First-principles data

Within GAM, Al on the Si site (Al_Si) (site 2 of 2) in tetragonal CaSi3 (No. 139) (1 in every 48 substituted) is found to have a density of states within about 0.4 eV of the Fermi level of 0.345 states/eV per atom.